Simulation summary

amorphous InGaZnO$_4$ (a-InGaZnO$_4$), In atom (neighbours O at 2.10, 2.11, 2.18, 2.20 and 2.20 Å; nearest metal Zn at 3.28 Å), quenched structure 1, no defects
functional: r2SCAN
remark: not checked against measurements; a learned potential made the glass
ΔE$_B$(In 1s, initial state) with respect to the pristine-film In average: 0.52 eV